| formula | case | functional | remark | screening function of the repulsive pair potential at 0.8 Å | screening function of the repulsive pair potential at 0.9 Å | screening function of the repulsive pair potential at 1 Å | screening function of the repulsive pair potential at 1.1 Å | screening function of the repulsive pair potential at 1.2 Å | screening function of the repulsive pair potential at 1.3 Å |
|---|---|---|---|---|---|---|---|---|---|
| pair of neutral Ru and Sb atoms in vacuum | lowest state found, φ defined by V(r) = (Z_1Z_2e²/4πε_0r)φ(r) | scalar-relativistic r²SCAN | not checked against measurements | 0.0154 | 0.0109 | 0.00782 | 0.00562 | 0.00402 | 0.00283 |